Cl6Na3Y (#148) by PBE0@PBE -> calculated min. direct gap 7.808 eV